Calculated properties

Experimentally, ZrSe2 (1T, P-3m1) has a band gap of 1.1 eV. Within HSE06@PBE, monoclinic ZrSe2 (P2_1/c, monoclinic) is found to have a calculated band gap of 1.07 eV.

Within DFT (PBEsol), orthorhombic Al3Au3Hf2 (Amm2, orthorhombic) is found to have a volume of 17.3 Å^3/atom.

monoclinic Pt2MoNb (Pm, monoclinic) ((001) plane strained biaxially by -1%) was studied in DFT (r2SCAN), where its volume equals 15.6 Å^3/atom.

trigonal ordered Hg0.5Zn0.5Te (P3m1, trigonal) was studied in SevenNet-0 (machine-learned potential), where its volume equals 33.0 Å^3/atom.

When WC (P-6m2) is measured, the density is 15.7 g/cm³ (pore-free). hexagonal WC (P6_3mc, hexagonal) was studied in DFT (PBEsol), where its density equals 13.12 g/cm^3, its mean NN distance equals 1.974 Å, its a-axis length equals 3.092 Å, its c-axis length equals 5.984 Å and its average distance from the C site to its 4 nearest neighbors equals 2.035 Å.

Within optB88-vdW, cubic BiIn (F-43m, cubic) (-2.4% biaxial strain parallel to (110), zero out-of-plane strain) is found to have an E(ε) − E(0) of 10.42 meV atom⁻¹ and an average of the two in-plane principal stresses (tension taken as positive) of -1.823 GPa.

Measurements on unstrained SnO (P4/nmm) find a smallest direct gap of 2.27 eV. alpha-SnO (P4/nmm, tetragonal) (+1.6% biaxial strain parallel to (001), zero out-of-plane strain) was studied in DFT (LDA), where its calculated smallest valence-to-conduction band gap at the same k-point equals 1.921 eV.

Within DFT (PBEsol), trigonal ordered Sc0.5Al0.5N (P3m1, trigonal) is found to have a hole effective mass (harmonic mean over directions) of 3.617 m_e.

A sheet of TiPtSe4 was studied in DFT (PBE) (remark: doubtful), where its electronic DOS in a window of about ±0.2 eV centered on the Fermi energy equals 0.207 states/eV per atom.

trigonal Al2YScO6 (P-3m1, trigonal) (at 5 GPa) was studied in DFT (PBE), where its hole effective mass (harmonic mean over directions) equals 1.182 m_e.

Within rev-vdW-DF2, trigonal Ga2Pb2Te5 (P-3m1, trigonal) (-3% biaxial strain parallel to (11-20), zero out-of-plane strain) is found to have an electronic DOS in a window of about ±0.2 eV centered on the Fermi energy of 0.401 states/eV per atom, an E(ε) − E(0) of 17.41 meV atom⁻¹ and an average of the two in-plane principal stresses (tension taken as positive) of -3.342 GPa.

tetragonal TaSn2YO6 (P4/mmm, tetragonal) (at 12 GPa) was studied in CHGNet 0.3.0 (machine-learned potential), where its volume equals 13.9 Å^3/atom.

Within DFT (r2SCAN), Sn7Si9 (P3m1) is found to have an electronic DOS in a window of about ±0.4 eV centered on the Fermi energy of 0.245 states/eV per atom.

Within PET-OMat-S (machine-learned potential), orthorhombic Ni4PdSi10 (Immm, orthorhombic) is found to have an E_f of -0.31 eV per atom.

monoclinic Pb3Ge7C2 (Cm, monoclinic) was studied in DFT (r2SCAN), where its E_f equals 0.58 eV per atom.

trigonal AlPdAg2 (P3m1, trigonal) (at 2.5 GPa) was studied in DFT (PBEsol), where its electronic DOS in a window of about ±0.2 eV centered on the Fermi energy equals 0.321 states/eV per atom.